DFT results

| Formula | System | Functional | Nearest-neighbour B–Ga distance, charge state -2 [Å] | B dopant offset from the lattice site at q = -2 [Å] |
|---|---|---|---|---|
| hexagonal gallium mononitride | boron atom occupying a nitrogen lattice site | DD-RSH-CAM | 1.94 | 0.01 |